| compound | system | theory | remark | result |
|---|---|---|---|---|
| amorphous InGaZnO4 with a low mass density of 5.24 g cm⁻³ | O atom (bonded to 3 In; to 4 In without the defect; 3.60 Å from the defect) at an O vacancy holding one H (charge -1; as H on metal; the missing O was bonded to 2 In and 1 Zn; nearest metals In at 1.6 Å, In at 1.8 Å, Zn at 2.2 Å, Zn at 2.6 Å and In at 3.4 Å) | r²SCAN | such values missed their lab check; a learned potential made the glass; metals trap two of the electrons, and in HSE06 such forms are almost never as stable as charge +1 | ¹⁷O quadrupolar coupling constant C_Q 4.84 MHz; electric-field-gradient (EFG) asymmetry η 0.44 |
| amorphous In-Ga-Zn oxide (In:Ga:Zn = 1:1:2) | O atom (bonded to 1 Ga and 3 Zn; to 1 Ga and 2 Zn without the defect; 2.42 Å from the defect) at interstitial H (charge -1; as H on metal; nearest metals Zn at 1.7 Å, Zn at 1.8 Å, Ga at 2.2 Å, Zn at 2.9 Å and Zn at 3.1 Å) | HSE06 on r2SCAN geometries | such values missed their lab check; a learned potential made the glass; usually not the lowest form at this charge; includes a lasting rearrangement of the glass | ¹⁷O quadrupolar coupling constant C_Q 2.23 MHz |
| amorphous InZnO_x (In/Zn = 1/1) | O atom (bonded to 1 In and 3 Zn; 3.49 Å from the defect) at interstitial H (charge +1; as a hydroxyl; nearest metals Zn at 2.5 Å, In at 2.6 Å, In at 2.6 Å, Zn at 2.6 Å and Zn at 2.9 Å) | LAK on r2SCAN geometries | such values missed their lab check; a learned potential made the glass; includes a lasting rearrangement of the glass | ¹⁷O quadrupolar coupling constant C_Q 3.18 MHz |
| amorphous In-Ga-Zn oxide (In:Ga:Zn = 5:1:3) | O atom (bonded to 1 In and 3 Zn; to 2 In and 2 Zn without the defect; 3.39 Å from the defect) at interstitial H (charge -1; as a hydroxyl; nearest metals Zn at 2.4 Å, Zn at 2.5 Å, In at 2.5 Å, In at 2.9 Å and In at 3.3 Å) | r²SCAN | such values missed their lab check; a learned potential made the glass; it may ionize in a larger cell; metals trap two of the electrons, and in HSE06 such forms are almost never as stable as charge +1; includes a lasting rearrangement of the glass | ¹⁷O quadrupolar coupling constant C_Q -2.44 MHz; electric-field-gradient (EFG) asymmetry η 0.60 |